First-principles data

Sc2LiGa (I4/mmm) by r²SCAN => volume per atom 19.1 Å³/atom
YScS4 (P-1) by r²SCAN+D3(BJ) (remark: doubtful: it includes the strain energy of another functional's geometry) => YS2–ScS2 mixing energy (C2/m endmembers as reference) 14.66 meV atom⁻¹
NiAg (R-3m) by LDA (remark: doubtful: it includes the strain energy of another functional's geometry) => formation energy 0.23 eV/atom
AlSc4Zr (P4/mmm) by PBEsol => formation energy -0.15 eV/atom
Na2Pb2S3 (C2/m) by PBEsol => calculated minimum direct band gap 1.358 eV
RbCsO6 (Cmmm) by AM05 => DOS within ~0.2 eV of EF 1.553 states/eV per atom
BaSrTe2 (R-3m), +1.5% uniaxial deformation along [11-20] by SG4 => energy difference ΔE with respect to the unstrained lattice 0.995 meV atom⁻¹, axial stress under uniaxial loading (tensile positive) 0.564 GPa
LaBi2O4Br (P4/mmm), under uniaxial strain of +1.6% in the [100] direction, other dimensions fixed by r²SCAN+D3(BJ)-ATM => calculated energy band gap 1.49 eV
Al3P2As (I-4m2), +3% biaxial strain in the (001) plane, other dimensions held by LDA => calculated minimum direct band gap 1.762 eV
hexagonal LiO, +1.6% equibiaxial strain in (0001) by r²SCAN => energy difference ΔE with respect to the unstrained lattice 1.654 meV atom⁻¹, mean in-plane stress (negative in compression) 3.413 GPa
Al4GeO8 (C2/m) by PBEsol => electron effective mass m* 0.41 mₑ
CuIn (P63/mmc), -3% uniaxial strain along [1-100] by r²SCAN+D3(BJ) => DOS within ~0.2 eV of EF 0.405 states/eV per atom, Fermi velocity averaged over the Fermi surface 10.73 10⁵ m/s, energy difference ΔE with respect to the unstrained lattice 2.539 meV atom⁻¹, axial stress under uniaxial loading (tensile positive) -0.984 GPa
InAl3AsBi3 (Amm2) by HSE06 => formation energy -0.13 eV/atom
Ti3Ir2CoAl3 (P-62m) by LDA => magnetization M 0.02 μB/atom
trigonal Se, -3% equibiaxial strain in (0001) by r²SCAN+rVV10 => energy difference ΔE with respect to the unstrained lattice 3.927 meV atom⁻¹, mean in-plane stress (negative in compression) -0.731 GPa
Y3BiO2S4 (Cm) by r²SCAN => orientationally averaged effective hole mass (harmonic average) 1.512 mₑ, max. Γ phonon freq. (computed cell) 530.9 cm-1
zinc blende InSb (F-43m), +1.5% equibiaxial strain in (111) by PET-OMat-S (machine-learned potential) => energy difference ΔE with respect to the unstrained lattice 3.546 meV atom⁻¹, mean in-plane stress (negative in compression) 1.009 GPa
B2PSb (P-4m2) by HSE06 => volume per atom 14.5 Å³/atom
Ag4Pt2GaGe (P-6m2), on the lattice of Mg4Pt2GaGe by r²SCAN => mean nearest-neighbour (NN) spacing 2.673 angstrom, average distance from the Ag site to its 11 nearest neighbors 2.889 angstrom
MgVI4 (R-3m), +1.2% uniaxial deformation along [11-20] by r²SCAN+rVV10 => magnetization M 0.50 μB/atom
Hf2N2S (P-3m1), P = 2 GPa by r²SCAN => calculated energy band gap 1.19 eV
Li2Ga2Se3Te (C2), +2% equibiaxial strain in (010) by r²SCAN => maximum distance from Li to its first-shell neighbors 2.763 angstrom, strain perpendicular to the (010) plane -2.141 %
Pt3Pd3Ag3CdIn2 (Cmm2) by r²SCAN => volume per atom 16.7 Å³/atom
CaRhP (P63/mmc) by PBEsol (remark: without LO-TO splitting) => highest phonon wavenumber at q = 0 (without LO–TO splitting) 369 cm-1
MoWO5 (Amm2) by LDA => DOS within ~0.2 eV of EF 0.323 states/eV per atom
LaLiSTe (R-3m), +1.5% equibiaxial strain in (10-10) by BEEF-vdW => volume per atom 28.6 Å³/atom
Ta3CrMo2 (P4/mmm) by PBEsol => lowest zone-centre optic mode frequency (negative when imaginary) 67.74 cm-1
SrAu2GaSn (Imm2) by HSE03 => DOS within ~0.2 eV of EF 0.418 states/eV per atom
WPd2In (P4/mmm) by PBEsol => density ρ 13.34 g cm⁻³, mean nearest-neighbour (NN) spacing 2.772 angstrom, a-axis lattice constant 2.848 angstrom, unit-cell parameter c 7.852 angstrom, average distance from the Pd site to its 12 nearest neighbors 2.825 angstrom
Hf2TiSnS4Se4 (C2/m) by r²SCAN+D3(BJ) => calculated energy band gap 0.00 eV
NaLiTeO4 (I-4) by MACE-MPA-0 (machine-learned potential) (remark: doubtful: it relaxed to a cell whose proportions differ from the given one's by over 8%) => lowest zone-centre optic mode frequency (negative when imaginary) 131.8 cm-1
K2Li2TiS4 (C222) by r²SCAN => orientationally averaged effective hole mass (harmonic average) 1.108 mₑ